## non-crystalline Si<sub>2</sub>N<sub>2</sub>O, reaction Si-N + H2O → Si-OH + H-N of one molecule with one Si-N bond, at one 1.75 Å bond picked as typical, with the attacked Si bonded to 1 O and 3 N, and the leaving N to 3 Si at angles of 87° and 134° to the bond, at the transition state
r²SCAN+rVV10 results
remark: a learned potential made the glass; the attacked bond doesn't fully break
imaginary-mode wavenumber with the rest of the host held rigid: 1458 cm-1
Si–N distance (attacked atom to leaving atom): 1.92 angstrom
r(Si_attacked–O_molecule): 1.84 angstrom
O(molecule)–H(transferred) distance: 1.27 angstrom
distance of the transferred hydrogen atom from the leaving nitrogen atom: 1.31 angstrom

## amorphous carbon-doped silicon oxide (SiCOH) with a methyl/Si molar ratio of two thirds (represented by Si<sub>27</sub>C<sub>18</sub>O<sub>45</sub>H<sub>54</sub>), reaction Si-O + HF → Si-F + H-O of one molecule with one Si-O bond, TS, one representative site with initial d(Si–O) = 1.61 Å and ∠Si–O–Si = 145°, attacked Si neighbors 4 O, leaving O neighbors 2 Si
r²SCAN+rVV10 results
remark: the glass is a bond-switching model; the highest of 2 saddles
imaginary-mode wavenumber with the rest of the host held rigid: 196 cm-1
Si–O distance (attacked atom to leaving atom): 1.79 angstrom
r(Si_attacked–F_molecule): 1.93 angstrom
F(molecule)–H(transferred) distance: 1.34 angstrom
distance of the transferred hydrogen atom from the leaving oxygen atom: 1.07 angstrom

## non-crystalline SiBCN with 8 atom % H (represented by Si<sub>28</sub>B<sub>24</sub>N<sub>54</sub>C<sub>8</sub>H<sub>10</sub>), reaction B-C + H2 → B-H + H-C of one molecule with one B-C bond, at one 1.64 Å bond picked for a low transition state, with the attacked B bonded to 1 N and 2 C, and the leaving C to 2 B and 2 Si at angles of 91°, 117° and 121° to the bond, at the transition state
r²SCAN+rVV10 results
remark: the glass is a bond-switching model; other bonds change too
imaginary-mode wavenumber with the rest of the host held rigid: 933 cm-1
B–C distance (attacked atom to leaving atom): 1.95 angstrom
B–H distance (attacked atom to the molecule's attacking atom): 1.31 angstrom
H···H distance (attacking atom of the molecule to transferred atom): 0.99 angstrom
distance of the transferred hydrogen atom from the leaving carbon atom: 1.64 angstrom

## amorphous hydrogenated silicon nitride (SiN:H) with 20 atomic percent hydrogen (simulation cell Si<sub>44</sub>N<sub>62</sub>H<sub>26</sub>), reaction Si-H + H2S → Si-SH + H2 of one molecule with one Si-H bond, at one 1.48 Å bond picked for a low product, with the attacked Si bonded to 1 H and 3 N, and the leaving H to 1 Si, at the transition state
r²SCAN+rVV10 results
remark: the glass is a bond-switching model
imaginary-mode wavenumber with the rest of the host held rigid: 915 cm-1
Si–H distance (attacked atom to leaving atom): 1.68 angstrom
r(Si_attacked–S_molecule): 2.42 angstrom
S(molecule)–H(transferred) distance: 1.49 angstrom
separation between the leaving and transferred hydrogen atoms: 1.23 angstrom

## hydrogenated a-SiC containing 42 atom % H (Si<sub>40</sub>C<sub>44</sub>H<sub>60</sub> supercell), reaction Si-CH3 + HF → Si-F + CH4 of one molecule with one Si-CH3 bond, at one 1.88 Å bond picked as typical, with the attacked Si bonded to 1 H and 3 C, and the leaving C to 3 H and 1 Si at angles of 109°, 111° and 115° to the bond, at the transition state
r²SCAN+rVV10 results
remark: the glass is a bond-switching model
imaginary-mode wavenumber with the rest of the host held rigid: 295 cm-1
Si–C distance (attacked atom to leaving atom): 2.32 angstrom
r(Si_attacked–F_molecule): 2.57 angstrom
F(molecule)–H(transferred) distance: 1.46 angstrom
distance of the transferred hydrogen atom from the leaving carbon atom: 1.19 angstrom

## hydrogenated amorphous silicon carbon nitride (SiCN:H) with 39 at.% H (model composition Si<sub>36</sub>N<sub>22</sub>C<sub>28</sub>H<sub>54</sub>), reaction Si-CH3 + HBr → Si-Br + CH4 of one molecule with one Si-CH3 bond, at the TS, single site selected for low E<sub>TS</sub>, initial d(Si–C) = 1.88 Å, attacked Si bonded to 1 N + 3 C, leaving C to 3 H + 1 Si at θ = 106°, 112°, 116° from this bond
r²SCAN+rVV10 results
remark: the glass is a bond-switching model
imaginary-mode wavenumber with the rest of the host held rigid: 478 cm-1
Si–C distance (attacked atom to leaving atom): 2.10 angstrom
r(Si_attacked–Br_molecule): 3.57 angstrom
Br(molecule)–H(transferred) distance: 1.85 angstrom
distance of the transferred hydrogen atom from the leaving carbon atom: 1.28 angstrom

## FSG dielectric (SiOF) with [F] = 7 at.% (Si<sub>36</sub>F<sub>8</sub>O<sub>68</sub>), reaction Si-F + HCl → Si-Cl + HF of one molecule with one Si-F bond, at one 1.58 Å bond picked for a low transition state, with the attacked Si bonded to F at 1.58, O at 1.60, O at 1.61 and O at 1.61 Å, and the leaving F to 1 Si, at the transition state
r²SCAN+rVV10 results
remark: the glass is a bond-switching model
imaginary-mode wavenumber with the rest of the host held rigid: 427 cm-1
Si–F distance (attacked atom to leaving atom): 1.84 angstrom
r(Si_attacked–Cl_molecule): 2.42 angstrom
Cl(molecule)–H(transferred) distance: 1.50 angstrom
distance of the transferred hydrogen atom from the leaving fluorine atom: 1.19 angstrom